Computed values

Within r2SCAN+SOC, Cr8Mn (I4/mmm, tetragonal) is found to have an orbital moments (spins along c, Mn) of 0.007 μB and an orbital moments (spins along a, Mn) of 0.007 μB.

rutile titanium dioxide (P42/mnm, tetragonal) (with r2SCAN cell and atomic positions) was studied in G0W0 from r2SCAN, where its theoretical least direct gap equals 3.20 eV. Experiment gives TiO2 (P42/mnm) a smallest direct gap of 3.2 eV (rutile).

P21/m TaSe3(001) on I-42d SiO2(100) was studied in r2SCAN+rVV10 with HSE06 band edges (remark: this method failed a lab check: a barrier's change between two metals on one substrate), where its electron barrier equals 3.61 eV and its hole barrier equals 4.21 eV.

Mg2IrP (Amm2, orthorhombic) was studied in DFT-r2SCAN, where its field gradient Vzz (Ir) equals -16.9 ×10²¹ V/m², its field gradient's asymmetry (Ir) equals 0.59, its quadrupole coupling size (Ir) equals 333 MHz and its highest NQR line (Ir) equals 176 MHz.

The 189Os Mössbauer spectrum of TlOsOBr4 (C2/m) was studied in r2SCAN+rVV10, where its quadrupole coupling (Os) equals -11.91 mm/s, its field gradient Vzz (Os) equals -16.7 ×10²¹ V/m² and its field gradient's asymmetry (Os) equals 0.22.

Cs6OsP4 (P63mc, hexagonal) was studied in r2SCAN+rVV10, where its field gradient Vzz (Os) equals -1.15 ×10²¹ V/m², its field gradient's asymmetry (Os) equals 0.73, its quadrupole coupling size (Os) equals 23.8 MHz and its highest NQR line (Os) equals 12.9 MHz.

cubic strontium zirconate (100) grown on orthorhombic arsenic pentoxide (100) was studied in r2SCAN+rVV10 with HSE06 band edges, where its valence offset (film less substrate) equals 0.62 eV and its conduction offset (film less substrate) equals 1.68 eV.

SrCa2SbN (P4/mmm, tetragonal) was studied in HSE06+SOC, where its undoped Seebeck coefficient (600 K) equals -55 μV/K.

Within DFT-r2SCAN, gold-197 Mössbauer spectra of Ti4AuIn (Cmmm, orthorhombic) is found to have a quadrupole splitting (Au) of -3.22 mm/s, a field gradient Vzz (Au) of -30.3 ×10²¹ V/m² and a field gradient's asymmetry (Au) of 0.00.

Within DFT-r2SCAN, Mg2Zn3SeS4 (I-4m2) is found to have a rms displacement along one axis at 298 K (Mg) of 0.114 Å, a rms displacement along one axis at 298 K (Zn) of 0.107 Å, a rms displacement along one axis at 298 K (Se) of 0.110 Å and a rms displacement along one axis at 298 K (S) of 0.097 Å.

Within r2SCAN with HSE06 band edges, S on N's site in Sr2NbN3 (C2/c) (site 8f at 0.17 0.34 0.37, in the growth that favours it most) is found to have a formation energy with Fermi level at valence band top (charge +1) of -0.37 eV.

Within DFT-r2SCAN, Zn2MnSe3 (Cc, monoclinic) is found to have a rms displacement at 298 K (Zn, a) of 0.118 Å, a rms displacement at 298 K (Zn, b) of 0.117 Å, a rms displacement at 298 K (Zn, c) of 0.117 Å, a rms displacement at 298 K (Mn, a) of 0.117 Å, a rms displacement at 298 K (Mn, b) of 0.116 Å and a rms displacement at 298 K (Mn, c) of 0.121 Å.